Simulation summary

(11-20)-oriented ordered GeSe0.5Te0.5 surface (R3m, #160), 8.2 Å thick layer; SCAN; surface energy σ: 0.28 J m-2
ordered W0.75Mo0.25Ru3 (Pmm2, #25), neutral B interstitial (B(i)), 32-atom simulation cell, with respect to the elemental phases; DFT-r2SCAN; E_form: -0.09 eV
NiBiSe (P213), neutral Se-on-Bi antisite, 24-atom cell; PBEsol+DMFT; maximum long-time d-shell magnetic moment in the paramagnetic phase: 0.252 Bohr magnetons; largest instantaneous d-shell moment m_inst: 1.036 Bohr magnetons
Y2SnN (P63/mmc), (11-20) surface, 8.7 Å film; PET-OMat-S (machine-learned potential); surface energy σ: 0.94 J m-2
ordered TiIn0.5Al0.5 (P4/mmm, #123); PBEsol+DMFT; maximum long-time d-shell magnetic moment in the paramagnetic phase: 0.322 Bohr magnetons; largest instantaneous d-shell moment m_inst: 1.669 Bohr magnetons; quasiparticle mass enhancement factor m*/mb: 1.339
SnPt2S4Se2 (P3m1), neutral S vacancy (site 4 of 4), 36-atom cell; HSE06+D3; average displacement of first-nearest-neighbor atoms away from the defect site: 0.018 Å; largest atomic shift in the host crystal: 0.069 Å
La5As4Bi (R-3m, #166); PET-OMat-S (machine-learned potential); bulk modulus: 59 GPa
zirconium nickel gallium antimonide Zr2Ni4GaSb (P-3m1, #164); DFT-PBEsol; lowest zone-center optical phonon frequency (negative if imaginary): 102.9 cm⁻¹